Compound, Symmetry, System, Functional, Remark, Result
InN, P63mc, "I2 stacking fault on (0001), under 3% compressive strain along the plane's normal, counting the work against that constant stress", LDA on r2SCAN geometries, not checked against measurements, fault energy per unit area 96.7 mJ/m²
a shorted capacitor of tetragonal (P4mm) KNbO3 (001) between Ag(001) electrodes, -, "16 cation planes thick, ending in NbO2 below and KO above, fcc Ag strained to fit the film, abrupt single-domain model, polarized toward the top interface", r2SCAN+rVV10, "not checked against measurements; sensitive to the k-mesh; carriers spilled into the film in r2SCAN+rVV10, so barriers and fields reflect a pinned band edge, not the interface", out-of-plane internal field E_int in the film (positive if parallel to the polarization) 4.1 MV/cm